DFT results

According to PBEsol, trigonal MgCdZnSe3 in #156 (remark: doubtful: it includes the strain energy of another functional's geometry) has a formation energy of -0.78 eV/atom.
At the PET-MAD-S 1.6 (machine-learned potential) level, trigonal Cr3TaCN3 in #156 (uniaxial strain ε = +0.8% along [0001]) shows a ΔE vs. the undeformed cell of 1.113 meV/atom and a σ (uniaxial, tension positive) of 4.880 GPa.